Computed values

binary-encounter-Bethe (BEB) theory on G0W0 levels//ωB97X-D3(BJ) run on gaseous SiF4, name: silicon tetrafluoride (remark: not checked against measurements) finished: total electron-impact ionization cross section Q_ion(500 eV) = 4.05 Å², total electron-impact ionization cross section Q_ion(1000 eV) = 2.59 Å²
r2SCAN on r2SCAN+rVV10 geometries run on OSG (SiCOH) with one methyl group per Si atom (modeled as Si22C22O33H66), one Cl2 molecule (remark: not checked against measurements; the glass is a bond-switching model; for the intact gas, which may also react with the glass; in some cells what the saddle joins is unconfirmed, or the barrier is only a lower bound for its path, or a lower path may be missing, or one of the path's saddles is unconfirmed, so the barrier may be too low, or the top is approximate, as no saddle converged) finished: activation energy for permeation, from the gas phase to the top of the easiest path through the glass (median of 5 cells) = 0.78 eV, migration barrier from the lowest-energy site to the highest saddle point on the most favorable path through the glass, median across 5 simulation cells = 0.91 eV